First-principles data

According to r²SCAN+rVV10, orthorhombic As$_{2}$S$_{5}$ (Fdd2) has a hole effective mass in the lightest direction of 0.91 m_e, a largest principal effective mass of holes of 6.35 m_e, a splitting between the spin-up and spin-down valence band maxima of 0.00 eV and a separation ΔE between the top valence band and the next lower band at the hole band edge of 0.16 eV.

At the r²SCAN+rVV10 level, sodalite-type Ca$_{4}$Al$_{6}$O$_{13}$ (remark: or more) shows a hole effective mass in the lightest direction of 50.00 m_e and a largest principal effective mass of holes of 50 m_e.

At the r²SCAN+rVV10 level, tetragonal cadmium fluoride CdF$_{2}$ (P4$_{2}$/mnm) shows a hole effective mass in the lightest direction of 2.12 m_e, a largest principal effective mass of holes of 3.26 m_e, a splitting between the spin-up and spin-down valence band maxima of 0.00 eV and a separation ΔE between the top valence band and the next lower band at the hole band edge of 0.36 eV.

At the r²SCAN+rVV10 level, As2S3 (P63cm) shows a hole effective mass in the lightest direction of 1.08 m_e, a largest principal effective mass of holes of 1.95 m_e, a splitting between the spin-up and spin-down valence band maxima of 0.00 eV and a separation ΔE between the top valence band and the next lower band at the hole band edge of 1.13 eV.

According to DFT-r2SCAN, CuMgBeAlS4 (Pc) has a hole effective mass in the lightest direction of 2.92 m_e, a largest principal effective mass of holes of 7.32 m_e and a separation ΔE between the top valence band and the next lower band at the hole band edge of 0.04 eV.

At the r²SCAN+rVV10 level, monoclinic Ba$_{2}$SiS$_{4}$ (P2$_{1}$/m) shows a hole effective mass in the lightest direction of 0.33 m_e, a largest principal effective mass of holes of 42.92 m_e, a splitting between the spin-up and spin-down valence band maxima of 0.00 eV and a separation ΔE between the top valence band and the next lower band at the hole band edge of 0.23 eV.

According to DFT-r2SCAN, rhombohedral strontium tin fluoride SrSnF$_{6}$ (R-3) has a hole effective mass in the lightest direction of 18.75 m_e, a splitting between the spin-up and spin-down valence band maxima of 0.00 eV and a separation ΔE between the top valence band and the next lower band at the hole band edge of 0.08 eV.

According to r²SCAN+rVV10, rhombohedral strontium magnesium sulfide SrMgS$_{2}$ (R-3m) has a hole effective mass in the lightest direction of 0.36 m_e, a largest principal effective mass of holes of 1.16 m_e, a splitting between the spin-up and spin-down valence band maxima of 0.00 eV and a separation ΔE between the top valence band and the next lower band at the hole band edge of 0.23 eV.

At the r²SCAN+rVV10 level, rhombohedral sodium actinium sulfide NaAcS$_{2}$ (R-3m) shows a hole effective mass in the lightest direction of 1.25 m_e, a largest principal effective mass of holes of 2.12 m_e, a splitting between the spin-up and spin-down valence band maxima of 0.00 eV and a separation ΔE between the top valence band and the next lower band at the hole band edge of 0.21 eV.